Simulation summary

With GGA-PBE, we obtain for Hf<sub>5</sub>C<sub>2</sub>N<sub>3</sub>(100) (space group R-3m, rhombohedral) (thickness t = 11.1 Å) a surface energy of 3.38 J/m².

With GGA-PBE, we obtain for PdPtSi<sub>2</sub>(010) (space group Pmc2<sub>1</sub>, orthorhombic) (thickness t = 18.0 Å) (remark: doubtful: it includes the strain energy of another functional's geometry) a surface energy of 1.97 J/m².

Calculations on the (11-20) surface of delafossite PdCoO2 (space group R-3m) (5.6 Å film) with PET-OMat-S (machine-learned potential) yield a surface energy of 1.28 J/m².

With MACE-MPA-0 (machine-learned potential), we obtain for ordered Sn<sub>0.5</sub>Ge<sub>0.5</sub>Te(110) (space group P4/mmm, tetragonal) (thickness t = 12.2 Å) a surface energy of 0.09 J/m².

Calculations on Mn<sub>2</sub>LaSi<sub>2</sub>(101) (space group I4/mmm, tetragonal) (thickness t = 7.4 Å) with PET-OMat-S (machine-learned potential) yield a surface energy of 1.53 J/m².

With EAM (force field), we obtain for NiCoFe<sub>2</sub>(110) (space group Pmmm, orthorhombic) (thickness t = 5.9 Å) a surface energy of 1.59 J/m².

With SevenNet-l3i5 (machine-learned potential), we obtain for Al<sub>2</sub>NiCo(110) (space group P4/mmm, tetragonal) (thickness t = 4.0 Å) a surface energy of 1.62 J/m².

With PET-MAD-S 1.6 (machine-learned potential), we obtain for ordered AlP<sub>0.25</sub>As<sub>0.5</sub>Sb<sub>0.25</sub>(11-20) (space group P3m1, trigonal) (thickness t = 10.2 Å) a surface energy of 0.65 J/m².

With LDA, we obtain for Ag<sub>4</sub>NaBr<sub>5</sub>(100) (space group C2/m, monoclinic) (thickness t = 6.0 Å) (remark: doubtful: it includes the strain energy of another functional's geometry) a surface energy of 0.32 J/m².

Calculations on ordered InP<sub>0.6</sub>As<sub>0.4</sub>(11-20) (space group R3m, rhombohedral) (thickness t = 6.3 Å) with PET-OMat-S (machine-learned potential) yield a surface energy of 0.54 J/m².

With GGA-PBEsol, we obtain for the (010) surface of Ta2WMo2 (space group Fmmm) (9.1 Å film) a surface energy of 2.96 J/m².

Calculations on SnSrN<sub>2</sub>(100) (space group P4/nmm, tetragonal) (thickness t = 6.0 Å) with SevenNet-0+D3(BJ) (machine-learned potential) yield a surface energy of 1.08 J/m².